HSE06 with spin-orbit coupling where it matters, at 300 K run on ordered AgGaTe₁.₅Se₀.₅ (space group C2) finished: hole density-of-states effective mass (HSE06) = 0.36 mₑ
r2SCAN+rVV10 run on Ba₂IrO₄ (space group I4/mmm) finished: density = 8.31 g/cc, formation energy with respect to competing phases = 7 meV atom⁻¹, E_coh per atom = 5.54 eV atom⁻¹, N(EF) = 0.35 per eV per atom
r²SCAN run on SrPtIn (space group Pnma), (101) face (remark: on (101), next to In, Pt and Sr) finished: final-state energy for N₂ dissociation onto adjacent sites (r2SCAN) = 2.07 eV
a hydrogen-like model (on r2SCAN+rVV10's band mass) run on Hg4BeSe5 (space group I-4), interstitial H (remark: a hydrogen-like estimate) finished: trap depth of the deepest defect level, relative to the nearest band edge = 0.00 eV, donor CTL below the CB minimum = 0.00 eV
r²SCAN run on Lu₂PtSi₂ (space group C2/m) finished: bulk modulus = 121 GPa
HSE06 run on CaGaP (space group P4/nmm) finished: computed Eg = 0.00 eV
the study of a defect (r2SCAN+rVV10, against HSE06's band edges) run on Ag₂MgSiTe₄ (space group I-42m), Co-for-Si substitution finished: E_f(defect) at EF = (EV + EC)/2 for the most favorable chemical potentials = 1.80 eV
HSE06 run on YIn(BO₃)₂ (space group R-3) finished: computed Eg = 5.83 eV
r²SCAN run on Ir₂Pt (space group P-3m1) finished: mean E_vac for a set of vacancies = 1.06 eV
HSE06 run on CsBi₅Te₈ (space group C2/m) finished: computed minimum direct band gap = 1.44 eV, computed band gap including spin-orbit coupling = 0.57 eV
RPBE run on Rh₅Si₃ (space group Pbam), (041) face (remark: on (041), C next to Rh, O to Rh and Si) finished: DFT-RPBE energy of side-by-side CO₂ dissociation products = -0.15 eV
r²SCAN run on Ca4Zr4Ge7SiO28 (space group P1) finished: average volume per atom = 13.3 Å^3/atom
the study of adsorption in BEEF-vdW (on RPBE's structures) run on L12 HfAl₃, (111) face, slab: large finished: BEEF-vdW ensemble uncertainty in the H adsorption energy = 0.06 eV
r²SCAN run on SmNbN2 (space group Pnma) finished: E_form = -1.54 eV atom⁻¹
r2SCAN+U run on MnBO₃ (space group C2/c) finished: Gibbs free energy of OH adsorption = 1.62 eV, η_OER = 1.00 V, ΔG_O* − ΔG_OH* = 2.23 eV, distance of the descriptor ΔG(*O) − ΔG(*OH) from 1.6 eV = 0.63 eV
r²SCAN run on CaMg₁₅Nb₃₂O₉₆ (space group C2) finished: average volume per atom = 11.4 Å^3/atom